Formula & Space group & System & Theory & Remark & Result \\
\hline
WNBr & P-6m2, #187 & - & PBE & - & calculated band gap 0.00 eV \\
Al2In2ScYN6 & P3m1, #156 & - & HSE06 & - & calculated minimum direct band gap 3.115 eV \\
ordered Zn0.5Cd0.5Se & P3m1, #156 & - & r2SCAN & - & electron effective mass m* 0.11 m_0 \\
LaLuCO & R3m & +3% uniaxial strain along [0001] & PBE & - & volume per atom 17.0 A^3/atom \\
Li3SbO4 & P-43m & - & MACE-MPA-0+D3(BJ) (machine-learned potential) & without LO-TO splitting & ω_max(Γ) 766 cm⁻¹ \\
Ga2CuLiS4 & Aem2, #39 & - & PET-OMat-S (machine-learned potential) & - & formation energy from the elements -0.77 eV atom⁻¹ \\
HgCs2Te2 & Pbam, #55 & - & PBEsol & without LO-TO splitting & ω_max(Γ) 204 cm⁻¹ \\
Y4As2Se3 & P-6m2, #187 & - & PET-MAD-S 1.6+D3(BJ) (machine-learned potential) & - & formation energy from the elements -1.70 eV atom⁻¹ \\